| Compound | Case | Functional | Remark | (+4/+3) charge transition level above the VBM of GaN [eV] |
|---|---|---|---|---|
| O vacancy decorated with 2 H atoms in the interfacial region of Al2O3 on GaN(0001) | 0.8 Å into the amorphous Al2O3 from interface 1, the Ga face, (0001), of GaN against Al2O3 | HISS | one site in one model; a metastable level in HSE06; the passivant doesn't stay bonded at the defect; a nearby site is lower; a lower state of another sort isn't counted; the same calculation in HSE06 missed its lab check | 2.02 |